Within RPBE on r2SCAN geometries, a single interstitial Zr atom in a-TaC (inserted into the largest voids, then relaxed, average over sites) (remark: the same calculation in r2SCAN missed its lab check; a learned potential made the glass; an estimate, as the glass settled further at some sites; the glass settled further at some sites; single hops understate the barrier to diffusion) is found to have a solution energy at the easiest hop's saddle (against bulk Zr) of 0.75 eV.
a single interstitial K atom in a-MoN (inserted into the largest voids, then relaxed, average over sites) was studied in PBEsol on r2SCAN geometries (remark: the same calculation in r2SCAN missed its lab check; a learned potential made the glass; other atoms move most in some hops; the glass settled further at some sites; an estimate, as the glass settled further at some sites; single hops understate the barrier to diffusion), where its solution energy at the easiest hop's saddle (against bulk K) equals 3.70 eV.
an extra Ge atom in amorphous Ta40W35Si25 (relaxed from the largest voids, mean over sites) was studied in RPBE on r2SCAN geometries (remark: the same calculation in r2SCAN missed its lab check; a learned potential made the glass; an estimate, as the glass settled further at some sites; the glass settled further at some sites; single hops understate the barrier to diffusion), where its solution energy at the easiest hop's saddle (against bulk Ge) equals 2.11 eV.
a single interstitial La atom in a-Ta₃₆Si₁₄N₅₀ (inserted into the largest voids, then relaxed, average over sites) was studied in r²SCAN (remark: this method missed its lab check; a learned potential made the glass; other atoms move most in some hops; the glass settled further at some sites; an estimate, as the glass settled further at some sites; single hops understate the barrier to diffusion), where its solution energy at the easiest hop's saddle (against bulk La) equals 2.04 eV.